Formula & Symmetry & System & lab value & Functional & Remark & Result \\
\hline
L12 AgPt3 & Pm-3m & for T = 300 K & - & r²SCAN & metallic, and in good metals electrons carry most of the heat; the lattice part leaves out scattering by electrons, so may be too high & electronic thermal conductivity LσT at 300 K (Wiedemann–Franz) 82 W/m·K; lattice contribution to the thermal conductivity 5.3 W/m·K; κ_L (isotopically pure) 5.3 W/m·K; κ_lat (grain size 100 nm) 4.1 W/m·K; lattice contribution to the thermal diffusivity 2.1 mm²/s; volumetric heat capacity at constant volume 2.57 MJ/(m³ K); heat-capacity-weighted anharmonic linewidth (% of frequency) 1.8 \\
A15 Mo3Si & - & for T = 300 K & thermal conductivity 39.7 W/(m K) (293 K) & r²SCAN & metallic, and in good metals electrons carry most of the heat; the lattice part leaves out scattering by electrons, so may be too high & electronic thermal conductivity LσT at 300 K (Wiedemann–Franz) 56 W/m·K; lattice contribution to the thermal conductivity 39 W/m·K; κ_L (isotopically pure) 52 W/m·K; κ_lat (grain size 100 nm) 20 W/m·K; lattice contribution to the thermal diffusivity 15 mm²/s; volumetric heat capacity at constant volume 2.55 MJ/(m³ K); heat-capacity-weighted anharmonic linewidth (% of frequency) 0.29 \\
Hf3Ge2 & P4/mbm & for T = 300 K & - & r²SCAN & metallic, and in good metals electrons carry most of the heat; the lattice part leaves out scattering by electrons, so may be too high & electronic thermal conductivity LσT at 300 K (Wiedemann–Franz) 16 W/m·K; lattice contribution to the thermal conductivity 12 W/m·K; κ_L (isotopically pure) 12 W/m·K; κ_lat (grain size 100 nm) 6.5 W/m·K; lattice contribution to the thermal diffusivity 5.6 mm²/s; volumetric heat capacity at constant volume 2.11 MJ/(m³ K); heat-capacity-weighted anharmonic linewidth (% of frequency) 0.43 \\
Al3Ti & I4/mmm & for T = 300 K & - & r²SCAN & metallic, and in good metals electrons carry most of the heat; the lattice part leaves out scattering by electrons, so may be too high & electronic thermal conductivity LσT at 300 K (Wiedemann–Franz) 53 W/m·K; lattice thermal conductivity (κ_l) along [100] 34 W/m·K; κ_L along b 34 W/m·K; lattice thermal conductivity κ_l in the c direction 13 W/m·K \\
Ti8C5 & R-3m & for T = 300 K & - & r²SCAN & metallic, and in good metals electrons carry most of the heat; the lattice part leaves out scattering by electrons, so may be too high & electronic thermal conductivity LσT at 300 K (Wiedemann–Franz) 17 W/m·K; lattice thermal conductivity (κ_l) along [100] 48 W/m·K; κ_L along b 48 W/m·K; lattice thermal conductivity κ_l in the c direction 29 W/m·K \\
H-phase AlTi2C & - & for T = 300 K & thermal conductivity 12.5 W/(m K) (298 K, lattice part, Wiedemann-Franz electronic part subtracted) & r²SCAN & metallic, and in good metals electrons carry most of the heat; the lattice part leaves out scattering by electrons, so may be too high & electronic thermal conductivity LσT at 300 K (Wiedemann–Franz) 65 W/m·K; lattice contribution to the thermal conductivity 30 W/m·K; κ_L (isotopically pure) 33 W/m·K; κ_lat (grain size 100 nm) 18 W/m·K; lattice contribution to the thermal diffusivity 13 mm²/s; volumetric heat capacity at constant volume 2.33 MJ/(m³ K); heat-capacity-weighted anharmonic linewidth (% of frequency) 0.43 \\
alpha-Zr & P63/mmc & at 300 K & thermal conductivity 22.7 W/(m K) (α, 300 K) & r²SCAN & metallic, and in good metals electrons carry most of the heat; the lattice part leaves out scattering by electrons, so may be too high & electronic thermal conductivity LσT at 300 K (Wiedemann–Franz) 17 W/m·K; lattice thermal conductivity (κ_l) along [100] 12 W/m·K; κ_L along b 12 W/m·K; lattice thermal conductivity κ_l in the c direction 12 W/m·K \\
V2C & P-3m1 & for T = 300 K & - & r²SCAN & metallic, and in good metals electrons carry most of the heat; the lattice part leaves out scattering by electrons, so may be too high & electronic thermal conductivity LσT at 300 K (Wiedemann–Franz) 30 W/m·K; lattice contribution to the thermal conductivity 150 W/m·K; κ_L (isotopically pure) 150 W/m·K; κ_lat (grain size 100 nm) 62 W/m·K; lattice contribution to the thermal diffusivity 53 mm²/s; volumetric heat capacity at constant volume 2.80 MJ/(m³ K); heat-capacity-weighted anharmonic linewidth (% of frequency) 0.27 \\
FeB-type MnB & Pnma & at 300 K & thermal conductivity 7.7 W/(m K), thermal conductivity 7.74 W/(m K) & r²SCAN & metallic, and in good metals electrons carry most of the heat; the lattice part leaves out scattering by electrons, so may be too high & κ_e at 300 K (Wiedemann–Franz, PBEsol) 29 W/m·K; lattice thermal conductivity (κ_l) along [100] 63 W/m·K; κ_L along b 91 W/m·K; lattice thermal conductivity κ_l in the c direction 76 W/m·K \\
NiAs-type TiS & - & for T = 300 K & TiS (α): thermal conductivity 4.81 W/(m K) & r²SCAN & metallic, and in good metals electrons carry most of the heat; the lattice part leaves out scattering by electrons, so may be too high & electronic thermal conductivity LσT at 300 K (Wiedemann–Franz) 14 W/m·K; lattice thermal conductivity (κ_l) along [100] 21 W/m·K; κ_L along b 21 W/m·K; lattice thermal conductivity κ_l in the c direction 33 W/m·K \\
ZrGe & Pnma & for T = 300 K & - & r²SCAN & metallic, and in good metals electrons carry most of the heat; the lattice part leaves out scattering by electrons, so may be too high & electronic thermal conductivity LσT at 300 K (Wiedemann–Franz) 27 W/m·K; lattice contribution to the thermal conductivity 18 W/m·K; κ_L (isotopically pure) 20 W/m·K; κ_lat (grain size 100 nm) 12 W/m·K; lattice contribution to the thermal diffusivity 8.6 mm²/s; volumetric heat capacity at constant volume 2.07 MJ/(m³ K); heat-capacity-weighted anharmonic linewidth (% of frequency) 0.44 \\
Ti7TaN8 & Fm-3m & at 300 K & - & r²SCAN & metallic, and in good metals electrons carry most of the heat; the lattice part leaves out scattering by electrons, so may be too high & electronic thermal conductivity LσT at 300 K (Wiedemann–Franz) 35 W/m·K; lattice contribution to the thermal conductivity 19 W/m·K; κ_L (isotopically pure) 21 W/m·K; κ_lat (grain size 100 nm) 11 W/m·K; lattice contribution to the thermal diffusivity 5.8 mm²/s; volumetric heat capacity at constant volume 3.22 MJ/(m³ K); heat-capacity-weighted anharmonic linewidth (% of frequency) 1.2 \\
MAX-phase InZr2N & - & for T = 300 K & - & r²SCAN & metallic, and in good metals electrons carry most of the heat; the lattice part leaves out scattering by electrons, so may be too high & electronic thermal conductivity LσT at 300 K (Wiedemann–Franz) 23 W/m·K; lattice thermal conductivity (κ_l) along [100] 15 W/m·K; κ_L along b 15 W/m·K; lattice thermal conductivity κ_l in the c direction 7.1 W/m·K \\
RhSrGe3 & I4mm & for T = 300 K & - & r²SCAN & metallic, and in good metals electrons carry most of the heat; the lattice part leaves out scattering by electrons, so may be too high & electronic thermal conductivity LσT at 300 K (Wiedemann–Franz) 26 W/m·K; lattice contribution to the thermal conductivity 3.5 W/m·K; κ_L (isotopically pure) 3.6 W/m·K; κ_lat (grain size 100 nm) 2.8 W/m·K; lattice contribution to the thermal diffusivity 1.8 mm²/s; volumetric heat capacity at constant volume 1.97 MJ/(m³ K); heat-capacity-weighted anharmonic linewidth (% of frequency) 1.5 \\
Ta5N6 & P63/mcm & for T = 300 K & - & r²SCAN & metallic, and in good metals electrons carry most of the heat; the lattice part leaves out scattering by electrons, so may be too high & electronic thermal conductivity LσT at 300 K (Wiedemann–Franz) 5.3 W/m·K; lattice contribution to the thermal conductivity 11 W/m·K; κ_L (isotopically pure) 11 W/m·K; κ_lat (grain size 100 nm) 7.1 W/m·K; lattice contribution to the thermal diffusivity 4.0 mm²/s; volumetric heat capacity at constant volume 2.77 MJ/(m³ K); heat-capacity-weighted anharmonic linewidth (% of frequency) 0.92 \\
D022 Ni3V & I4/mmm & for T = 300 K & - & r²SCAN & metallic, and in good metals electrons carry most of the heat; the lattice part leaves out scattering by electrons, so may be too high & electronic thermal conductivity LσT at 300 K (Wiedemann–Franz) 54 W/m·K; lattice thermal conductivity (κ_l) along [100] 25 W/m·K; κ_L along b 25 W/m·K; lattice thermal conductivity κ_l in the c direction 21 W/m·K \\
Al5CoSc & P4/mmm & for T = 300 K & - & r²SCAN & metallic, and in good metals electrons carry most of the heat; the lattice part leaves out scattering by electrons, so may be too high & electronic thermal conductivity LσT at 300 K (Wiedemann–Franz) 68 W/m·K; lattice contribution to the thermal conductivity 13 W/m·K; κ_L (isotopically pure) 13 W/m·K; κ_lat (grain size 100 nm) 8.7 W/m·K; lattice contribution to the thermal diffusivity 5.7 mm²/s; volumetric heat capacity at constant volume 2.27 MJ/(m³ K); heat-capacity-weighted anharmonic linewidth (% of frequency) 0.76 \\
Nb7BaO9 & P4/mmm & for T = 300 K & - & r²SCAN & metallic, and in good metals electrons carry most of the heat; the lattice part leaves out scattering by electrons, so may be too high & electronic thermal conductivity LσT at 300 K (Wiedemann–Franz) 20 W/m·K; lattice thermal conductivity (κ_l) along [100] 17 W/m·K; κ_L along b 17 W/m·K; lattice thermal conductivity κ_l in the c direction 6.2 W/m·K \\
kotulskite (PdTe) & P63/mmc & for T = 300 K & - & r²SCAN & metallic, and in good metals electrons carry most of the heat; the lattice part leaves out scattering by electrons, so may be too high & electronic thermal conductivity LσT at 300 K (Wiedemann–Franz) 26 W/m·K; lattice contribution to the thermal conductivity 1.2 W/m·K; κ_L (isotopically pure) 1.2 W/m·K; κ_lat (grain size 100 nm) 1.0 W/m·K; lattice contribution to the thermal diffusivity 0.67 mm²/s; volumetric heat capacity at constant volume 1.87 MJ/(m³ K); heat-capacity-weighted anharmonic linewidth (% of frequency) 6.5 \\
Ti6O & P-31c & for T = 300 K & Ti6O (phase not stated): thermal conductivity 4.39 W/(m K) (300 to 1100 K) & r²SCAN & metallic, and in good metals electrons carry most of the heat; the lattice part leaves out scattering by electrons, so may be too high & electronic thermal conductivity LσT at 300 K (Wiedemann–Franz) 7.7 W/m·K; lattice thermal conductivity (κ_l) along [100] 9.3 W/m·K; κ_L along b 9.3 W/m·K; lattice thermal conductivity κ_l in the c direction 15 W/m·K \\
Mo2C & P-31m & at 300 K & Mo2C (hexagonal, P63/mmc): thermal conductivity 22 W/(m K); Mo2C (phase not stated): thermal conductivity 31.8 W/(m K) (298 K) & r²SCAN & metallic, and in good metals electrons carry most of the heat; the lattice part leaves out scattering by electrons, so may be too high & electronic thermal conductivity LσT at 300 K (Wiedemann–Franz) 15 W/m·K; lattice thermal conductivity (κ_l) along [100] 18 W/m·K; κ_L along b 18 W/m·K; lattice thermal conductivity κ_l in the c direction 15 W/m·K \\
Nb5Ba2O9 & P4/mmm & for T = 300 K & - & r²SCAN & metallic, and in good metals electrons carry most of the heat; the lattice part leaves out scattering by electrons, so may be too high & electronic thermal conductivity LσT at 300 K (Wiedemann–Franz) 31 W/m·K; lattice contribution to the thermal conductivity 9.5 W/m·K; κ_L (isotopically pure) 9.6 W/m·K; κ_lat (grain size 100 nm) 6.4 W/m·K; lattice contribution to the thermal diffusivity 3.8 mm²/s; volumetric heat capacity at constant volume 2.51 MJ/(m³ K); heat-capacity-weighted anharmonic linewidth (% of frequency) 1.2 \\
ZnTi2N & P63/mmc & for T = 300 K & - & r²SCAN & metallic, and in good metals electrons carry most of the heat; the lattice part leaves out scattering by electrons, so may be too high & electronic thermal conductivity LσT at 300 K (Wiedemann–Franz) 21 W/m·K; lattice thermal conductivity (κ_l) along [100] 9.8 W/m·K; κ_L along b 9.8 W/m·K; lattice thermal conductivity κ_l in the c direction 7.9 W/m·K \\
cubic Ti2C & - & for T = 300 K & - & r²SCAN & metallic, and in good metals electrons carry most of the heat; the lattice part leaves out scattering by electrons, so may be too high & electronic thermal conductivity LσT at 300 K (Wiedemann–Franz) 27 W/m·K; lattice contribution to the thermal conductivity 49 W/m·K; κ_L (isotopically pure) 53 W/m·K; κ_lat (grain size 100 nm) 19 W/m·K; lattice contribution to the thermal diffusivity 21 mm²/s; volumetric heat capacity at constant volume 2.33 MJ/(m³ K); heat-capacity-weighted anharmonic linewidth (% of frequency) 0.46 \\